Calculated properties

r²SCAN gives silicon carbide (P63mc, no. 186) (6H-type stacking) a C Bader charge in its CSi_4 coordination unit of -2.76 e and a Si Bader charge in its SiC_4 coordination unit of 2.76 e. HISS gives a complex of hafnium replacing aluminum and a vacant nitrogen site in aluminum nitride (spin state with total moment 2 μB for defect charge 0 and 1 μB for defect charge -1) (remark: such values missed their lab check) a vertical emission energy for radiative electron capture at charge state 0 of 1.03 eV, a vertical electron photoionization energy of the defect in charge state -1 of 2.50 eV, an Eem for hole capture at q = -1 (vertical, if radiative) of 4.11 eV and an optical ionization energy (vertical) for hole detrapping from charge 0 of 5.59 eV. r2SCAN molecular dynamics gives the silicon recoil atom in silica (alpha-quartz phase, 4 bonds to oxygen, simulation cell of 180 atoms at 0 K, initial velocity roughly 3° from [0001] and 42° from head-on to a bonded neighbour, O atom 4.3 Å forward along that line and 0.9 Å off it, one run with recoil energy 46.9 eV) a residual O vacancy count of 0.00, a residual Si vacancy count of 1, a final count of defect atoms (interstitials + shifted atoms + antisites) of 7, a N_repl (same-species replacements) of 0.00 and a final distance of the primary recoil atom from its original lattice site of 4.9 Å. PBE0-D3(BJ)//ωB97X-D3(BJ) predicts that the gas-phase dissociation Mn(OH)(hfac) → Mn(hfac) + OH (hfac: hexafluoroacetylacetonato) (remark: not checked against measurements) has a D_0 of 4.19 eV. r2SCAN on HSE06 geometries predicts that a complex of nitrogen replacing oxygen and a vacant indium site in IGZO (P2/m, no. 10) (Ga and Zn ordered in rows, charge +1, spin 1/2, on the In site with 6 O at a mean 2.19 Å and the O site with 1 Ga and 3 In at a mean 2.15 Å, about C1 symmetry, nucleus: O with 1 N at 1.37 Å and 2 In at 2.21 to 2.26 Å, 1.37 Å from the atom with the most spin) (remark: in a test radical the isotropic part was over 25% off the all-electron value) has an isotropic hyperfine parameter a for ¹⁷O of -29.5 MHz and a ¹⁷O anisotropic HFCC A_aniso (A∥ = A_iso + 2A_aniso) of -24.9 MHz. r2SCAN on HSE06 geometries gives a complex of magnesium replacing hafnium and sulfur replacing oxygen in monoclinic hafnium oxide (-1 charge state, spin-1/2, at the O site with 3 Hf neighbors at an average distance of 2.08 Å, near-C1 symmetry) (remark: this charge is never the stable one) a N↑ − N↓ summed over all Hf atoms of 0.04 electrons, a N↑ − N↓ summed over all Mg atoms of 0.01 electrons, a N↑ − N↓ summed over all O atoms of 0.47 electrons and a N↑ − N↓ summed over all S atoms of 0.48 electrons. r2SCAN-D4//ωB97X-D3(BJ) predicts that gas-phase ligand exchange between GaH2F and AlH3 to form GaH3 and AlH2F (remark: not checked against measurements) has an enthalpy of reaction at 298 K of -85.9 kJ/mol. harmonic transition-state theory on optB88-vdW//rev-vdW-DF2 predicts that the reaction CF2O* → CFO* + F* on Pt(111) (remark: the same calculation in rev-vdW-DF2 missed its lab check on barriers) has a 200 °C forward rate constant, log10(k/s⁻¹) of 6.8, a 300 °C forward rate constant, log10(k/s⁻¹) of 7.3, a 400 °C forward rate constant, log10(k/s⁻¹) of 7.7, a log10 of the reverse reaction rate per site in s⁻¹ at unit coverages and 300 °C of 7.4 and a reactive sticking coefficient at 300 °C (log10) of -5.5. LAK on r2SCAN geometries predicts that a Zn atom (bonded to 4 O; 2.44 Å from the defect) at interstitial H (charge +1; as a hydroxyl; nearest metals Ga at 2.3 Å, Zn at 2.4 Å, Zn at 2.5 Å, Ga at 2.7 Å and Ga at 2.8 Å) in amorphous Ga-Zn oxide (Ga:Zn = 1:1) (remark: such values missed their lab check; a learned potential made the glass) has a QCC C_Q for Zn-67 of 24.3 MHz. LAK on r2SCAN geometries predicts that a Ga atom (bonded to 4 O; 2.59 Å from the defect) at interstitial H (charge -1; as a hydroxyl; nearest metals Ga at 2.5 Å, Ga at 2.6 Å, In at 2.7 Å, In at 3.2 Å and Ga at 3.2 Å) in amorphous In-Ga oxide (In:Ga = 1:2) (remark: such values missed their lab check; a learned potential made the glass; metals trap two of the electrons, and in HSE06 such forms are almost never as stable as charge +1) has a quadrupole interaction constant C_Q of the ⁷¹Ga nucleus of 17.2 MHz. optB88-vdW on rev-vdW-DF2 geometries predicts that an ordered monolayer of the phosphonic acid C18H39O3P (R-PO(OH)2 → RPO3* + H2, R = octadecyl) on clean Ir(111) (grafting density 4.49 molecules/nm², 2 per simulation cell) (remark: not checked against measurements; a thicker slab probably binds a little more strongly) has an average reaction energy per adsorbate (uncoated surface and gas as reference, negative = favourable) of -3.06 eV. harmonic transition-state theory on optB88-vdW//rev-vdW-DF2 predicts that the reaction CHCHCCHCCH* → CHCCHCCHC* + H* on Rh(100) (remark: the same calculation in rev-vdW-DF2 missed its lab check on barriers) has a 200 °C forward rate constant, log10(k/s⁻¹) of 6.2, a 300 °C forward rate constant, log10(k/s⁻¹) of 7.5, a 400 °C forward rate constant, log10(k/s⁻¹) of 8.3 and a log10 of the reverse reaction rate per site in s⁻¹ at unit coverages and 300 °C of 7.2. r2SCAN ΔSCF predicts that an O atom (neighbours Ga at 1.89 Å (which has 4 O), Ga at 1.90 Å (3 O), In at 2.14 Å (5 O), In at 2.45 Å (6 O); 2.51 Å from the defect) at an O vacancy holding one H (charge +1; as H on metal; the missing O was bonded to 2 In and 2 Ga; nearest metals Ga at 1.8 Å, Ga at 2.1 Å, In at 2.5 Å, In at 2.6 Å and In at 3.6 Å) in amorphous mixed oxide of indium, gallium and zinc in the atomic proportions 3:2:1 (remark: not checked against measurements; a learned potential made the glass; without the cell's charged background, about 0.2 eV higher per unit of positive charge) has an O 1s chemical shift in binding energy, referenced to the average of all O sites in the defect-free film of 0.87 eV. r2SCAN-D4//ωB97X-D3(BJ) predicts that an intermediate of the gas-phase ligand exchange WCl6 + Al(N(CH3)2)3 → W(N(CH3)2)Cl5 + Al(N(CH3)2)2Cl (singlet state, old and new bonds both present) (remark: not checked against measurements) has a H − H(separated reactants) at 298 K of -33.8 kJ/mol. HSE06 predicts that F on N's site next to Mg on Ga's site in wurtzite GaN (P63mc) (charge 0, spin 1/2, about C1 symmetry, nucleus: N with 4 Ga at 1.94 to 1.95 Å, 1.95 Å from the atom with the most spin) (remark: this charge is never the stable one) has an isotropic hyperfine parameter A_iso of ¹⁴N of 26.9 MHz, a dipolar hyperfine coupling T of ¹⁴N (A∥ = A_iso + 2T) of 2.90 MHz, a CQ(¹⁴N) of -0.20 MHz, a nuclear quadrupole coupling asymmetry η of 0.18, a Voronoi spin population of the atom of 0.065 electrons and a s-projected spin magnetization within the atom's PAW sphere of 0.009 electrons. rev-vdW-DF2 predicts that the reaction WCl5* → WCl4* + Cl* on Si-terminated tetragonal WSi2(112) precovered with 18.5 W per nm² (1.24 nm² cell) (remark: this method missed its lab check on clean surfaces' barriers; an adsorbed state may be short-lived; it may split as it lands; the layer is metastable; the saddle is mainly another motion than the bond's breaking; further bonds break past the saddle) has an intrinsic activation energy of the surface step, from the adsorbed reactant of 0.12 eV. BEEF-vdW on rev-vdW-DF2 geometries gives an ordered monolayer of the carboxylic acid C7H6O2 (R-COOH → RCOO* + ½ H2, R = phenyl) on bare Cu(110) (4.46 molecules per nm², 2 per cell) (remark: not checked against measurements; a thicker slab binds a little more weakly) an average reaction energy per adsorbate (uncoated surface and gas as reference, negative = favourable) of -1.16 eV. HSE06 predicts that an O vacancy near the interface of amorphous La2O3 on amorphous HfO2 (2.3 Å into the amorphous HfO2 from interface 1, at a site bonded to 3 Hf) (remark: one site in one model; this method missed its lab check) has an Et − Ev (+1/0), a-La2O3 of 3.57 eV, a separation between the amorphous La2O3 conduction-band edge and the +1/0 trap level, EC − Et of 1.15 eV, an Et − Ev (+1/0), a-HfO2 of 4.25 eV and a separation between the amorphous HfO2 conduction-band edge and the +1/0 trap level, EC − Et of 1.30 eV. r2SCAN-D4//ωB97X-D3(BJ) predicts that the product complex of the gas-phase protolysis Sn(N(CH3)2)4 + CH3OH → Sn(N(CH3)2)3(CH3O) + HN(CH3)2 (singlet state) (remark: not checked against measurements) has a H − H(separated reactants) at 298 K of -72.9 kJ/mol. DD-PBE0 on HSE06 geometries predicts that chromium replacing boron in c-boron nitride (charge -2, spin 5/2, about Td symmetry, nucleus: N with 3 B at 1.48 Å and 1 Cr at 1.88 Å, 1.88 Å from the atom with the most spin, mean of 4 alike) has an isotropic hyperfine parameter A_iso of ¹⁴N of -2.21 MHz, a dipolar hyperfine coupling T of ¹⁴N (A∥ = A_iso + 2T) of 0.26 MHz, a CQ(¹⁴N) of -2.99 MHz and a Voronoi spin population of the atom of 0.074 electrons. PBEsol predicts that Co substituting for Sc at the Σ3 (112)[1-10] symmetric tilt grain boundary in L12 Al3Sc (1.22 solute atoms per nm²) (remark: the functionals differ on the solute's moment) has a Co solute magnetic moment of 0.00 μ_B. transition-state theory on r2SCAN+rVV10 predicts that the reaction H2O(g) + CH3* → OH* + CH4(g) (exchange with a surface group; the molecule's H atom bonds to the surface group's C atom, and the rest of the molecule stays on the surface) at a surface In atom on (0001) surface of InN, hydrogen-terminated away from the reaction site (H coverage of 3/4 monolayer, adjacent In-H group, surface supercell of 1.30 nm²) (remark: not checked against measurements) has a base-10 logarithm of the per-site rate (s⁻¹, per free site) of barrier crossing from the gas at 1 Torr and 550 °C of 4.6, a base-10 logarithm of the per-site rate (s⁻¹, per free site) of barrier crossing from the gas at 1 Torr and 700 °C of 4.3, a log k (base 10, s⁻¹) referenced to the adsorbed state, T = 400 °C of 7.9, a log k (base 10, s⁻¹) referenced to the adsorbed state, T = 550 °C of 8.7 and a log k (base 10, s⁻¹) referenced to the adsorbed state, T = 700 °C of 9.3. r2SCAN molecular dynamics gives one impact of a neutral 50 eV Ar atom on bare Ge(100), with buckled dimers (p(2×2)) (incident along the normal, on a line that passes 0.78 Å from Ge 3.0 Å below the top and 1.28 Å from Ge 4.4 Å below the top, slab at 0 K, depths below the host's highest atom, negative above it) (remark: one trajectory, not a mean) a depth of the projectile at t = 26.7 fs of 1.62 Å, a depth of the projectile at t = 30 fs of 1.98 Å, a depth of the projectile at t = 89.8 fs of 2.51 Å, a depth of the projectile at t = 218.1 fs of 4.30 Å, a depth of the projectile at t = 419.1 fs of 1.14 Å and a depth of the projectile at t = 608.1 fs of -2.18 Å. LC-ωPBE-D3(BJ)/SMD//B3LYP-D4 gives the rupture of the Al–O linkage in [Al(OH)3-OSi(OH)3]⁻, a cluster model of aluminum silicate, on reaction with HF2⁻ under aqueous conditions (3 additional explicit water molecules, 1 M etchant, alternative to the lowest pathway found, incoming group binds to the metal first) (remark: this method missed its lab check; continuum solvation is poor at so high a charge; the metal has fewer neighbors than in many solids, so may react far more easily than its film; the metal may hold too few waters; ωB97M-V's barriers on metals are below measured ones; forms with a further bridge, which can be much lower, were left out) a ΔG‡(25 °C, largest rise from reactants or any earlier minimum) of 48.6 kJ/mol.